DFT results

| Compound | Space group | Case | Theory | ER of the wire-grid polarizer (WGP) at 193 nm [dB] | WGP transmittance at 193 nm [%] |
|---|---|---|---|---|---|
| MnFe3Al4 | I4/mmm | - | Meep, on r²SCAN | 25.1 | 30 |
| β-CoAl | - | gap: HSE06, wavelength: 193, period: 100, width: 30, height: 150 | Meep, on r²SCAN | 29.3 | 28 |
| hexagonal Ti3Ni13 | P-6m2 | - | Meep, on r²SCAN | 10.9 | 26 |
| Mg14SnBi | P-6m2 | - | Meep, on r²SCAN | -1.7 | 30 |
| cubic PtCdBi | F-43m | gap: HSE06, wavelength: 193, period: 100, width: 30, height: 150 | Meep, on r²SCAN | 12.4 | 27 |
| cubic TiV6Cr | Pm-3 | - | Meep, on r²SCAN | 11.8 | 29 |
| inverse trirutile Cr2WO6 | P42/mnm | - | Meep, on r²SCAN+U with the gap of HSE06 | 35.9 | 27 |
| tetragonal Tl2CuBr4 | P4/mmm | - | Meep, on r²SCAN with the gap of HSE06 | 35.4 | 26 |
| orthorhombic SrNiIn4 | Cmcm | - | Meep, on r²SCAN | 7.5 | 25 |
| cubic NaSrZrSbO6 | F-43m | - | Meep, on r²SCAN with the gap of HSE06 | 2.0 | 81 |
| rhombohedral TaV3O6 | R3 | - | Meep, on r²SCAN+U with the gap of HSE06 | 28.0 | 27 |
| orthorhombic SrPdGa3 | Cmcm | - | Meep, on r²SCAN | 12.1 | 25 |
| orthorhombic TaSn2 | Fddd | - | Meep, on r²SCAN | 17.9 | 38 |
| trigonal Mn3Nb6O11 | P-3m1 | gap: G0W0, wavelength: 193, period: 100, width: 30, height: 150 | Meep, on r²SCAN+U with the gap of VASP's G₀W₀@r²SCAN | 33.6 | 29 |
| monoclinic Hf3SnO8 | P2 | - | Meep, on r²SCAN with the gap of HSE06 | 6.9 | 57 |
| fluorite-type CoSi2 | - | - | Meep, on r²SCAN | 27.3 | 37 |